tetragonal intermetallic Mg₂MoPd₉ (space group P4/mmm, tetragonal) / r2SCAN / calculated Eg 0.0 eV
monoclinic C₂₀H₁₆N₂ (space group P2₁, monoclinic) / HSE06 / calculated Eg 3.1 eV